DFT results

orthorhombic TaSi2C3 [Imm2] by r2SCAN+rVV10 (remark: doubtful: it includes the strain energy of another functional's geometry) -> ΔHf 0.26 eV/atom
tetragonal ordered Nb0.5Ta0.5C [P4/mmm] by r2SCAN+rVV10 -> ΔHf -0.73 eV/atom
hexagonal ordered PdTe0.5Se0.5 [P-6m2] by SevenNet-l3i5 (machine-learned potential) -> ΔHf -0.14 eV/atom
trigonal Bi5SbTe6 [P3m1] by r2SCAN+rVV10 (remark: doubtful: it includes the strain energy of another functional's geometry) -> ΔHf -0.19 eV/atom
orthorhombic BaSrSn [Imm2] by MACE-MPA-0 (machine-learned potential) -> ΔHf -0.49 eV/atom
SrBaTi2O6 [P4/mmm] by SevenNet-0 (machine-learned potential) -> ΔHf -3.15 eV/atom
SrZn5 [P6/mmm] by r2SCAN (remark: doubtful: it includes the strain energy of another functional's geometry) -> ΔHf -0.23 eV/atom
monoclinic ordered Ca0.5Ba0.5O2 [P2_1/c] by PBEsol (remark: doubtful) -> ΔHf -1.97 eV/atom
Li2PdO2 [C2/m] by MACE-MPA-0 (machine-learned potential) -> ΔHf -1.25 eV/atom
orthorhombic Al2NP [Amm2] by r2SCAN+D3(BJ) -> ΔHf -0.42 eV/atom
rhombohedral CoNiSi4 [R-3m] by PBE (remark: doubtful: it includes the strain energy of another functional's geometry) -> ΔHf -0.43 eV/atom
rhombohedral In2B3PSb4 [R3m] by PBE -> ΔHf 0.25 eV/atom
hexagonal In7Sb [P-6m2] by PBE+D3 (remark: doubtful: it includes the strain energy of another functional's geometry) -> ΔHf 0.02 eV/atom
tetragonal BaCr2SnO6 [P4/mmm] by PBEsol -> ΔHf -2.00 eV/atom
trigonal PbZn3Te4 [P3m1] by optB88-vdW -> ΔHf -0.38 eV/atom
monoclinic TaW5N6 [Cm] by PBE -> ΔHf -0.25 eV/atom
monoclinic V2TaWC4 [C2/m] by PBE (remark: doubtful: it includes the strain energy of another functional's geometry) -> ΔHf -0.36 eV/atom
trigonal Ga2AlP2As [P3m1] by MACE-MPA-0 (machine-learned potential) -> ΔHf -0.45 eV/atom
monoclinic NbP2 [C2/m] by SevenNet-0 (machine-learned potential) -> ΔHf -0.70 eV/atom
monoclinic SnPbGe2 [Cm] by PET-OMat-S (machine-learned potential) -> ΔHf 0.15 eV/atom
3C-SiC by PBE (remark: doubtful: it includes the strain energy of another functional's geometry) -> ΔHf -0.27 eV/atom; vs measured: formation enthalpy = -65.3 kJ/mol (β, cubic, 298 K)
LuYAl2O6 [P4/mmm] by PW91 (remark: doubtful: it includes the strain energy of another functional's geometry) -> ΔHf -3.28 eV/atom
monoclinic Mg3Cd4SeTe6 [Cm] by PBEsol -> ΔHf -0.60 eV/atom
CoBiSbTe4, 2D form by PBE -> ΔHf -0.03 eV/atom
trigonal VMoBr6 [P-31m] by rVV10 -> ΔHf -0.99 eV/atom
orthorhombic Zr3SiO8 [Pmmm] by LDA (remark: doubtful: it includes the strain energy of another functional's geometry) -> ΔHf -3.36 eV/atom
orthorhombic Pb2SnS2Se [Imm2] by r2SCAN -> ΔHf -0.59 eV/atom
cubic ordered In0.75Ga0.25Sb [P-43m] by MACE-MPA-0 (machine-learned potential) -> ΔHf -0.13 eV/atom
ε-Fe2N-type W2C by WC (remark: doubtful: it includes the strain energy of another functional's geometry) -> ΔHf -0.06 eV/atom; vs measured: W2C (hexagonal): formation enthalpy = -26.4 kJ/mol (298 K)
monoclinic B2NP [Cm] by PBEsol+D3(BJ) -> ΔHf -0.44 eV/atom
orthorhombic ordered Si0.5Ge0.5 [Pmma] by MS2 -> ΔHf 0.03 eV/atom
rock-salt ZrN [Fm-3m] by PBEsol -> ΔHf -1.97 eV/atom; vs measured: formation enthalpy = -368.2 kJ/mol, or -1.908 eV/atom (cubic, 298 K)